Mn₂CoAl [F4̄3m, cubic] (uniaxial strain ∥ [001]: -0.5%) was studied in DFT-r2SCAN (remark: without LO-TO splitting), where its top zone-centre optical mode equals 338 cm^-1.
ordered HgS₀.₈Te₀.₂ [R3m, rhombohedral] was studied in DFT-r2SCAN (remark: without LO-TO splitting), where its top zone-centre optical mode equals 275 cm^-1.
MoRuNiAl [F4̄3m, cubic] was studied in HISS (remark: doubtful; without LO-TO splitting), where its top zone-centre optical mode equals 313 cm^-1.
Within SevenNet-0 (machine-learned potential), Rh₂NiCu₄ [I4/mmm, tetragonal] (remark: doubtful: it relaxed to a cell whose proportions differ from the given one's by over 8%; without LO-TO splitting) is found to have a top zone-centre optical mode of 291 cm^-1.